Within r²SCAN, Ni is found to have a Wulff-averaged surface energy of 2.269 J/m2, a flatness of the crystal's equilibrium form of 1, an elongation of the Wulff polyhedron of 1, a Wadell sphericity of the Wulff polyhedron of 0.93 and a formation energy E_f of 5 nm NPs of 0.191 eV atom⁻¹. Measurements on it find a mean surface energy of 1.86 J/m². La2PS (R-3m) was studied in r2SCAN+rVV10, where its formation energy equals -2.20 eV atom⁻¹. A neutral N vacancy in Sc4TiN4 (R-3m) was studied in r²SCAN, where its net moment change per monovacancy (ΔM_vac) equals 0.00 μB. The (11-1) surface of Ag2MgSiSe3S (Cm) was studied in r²SCAN (remark: perhaps lowered by a distortion), where its surface energy γ equals 0.39 J/m2.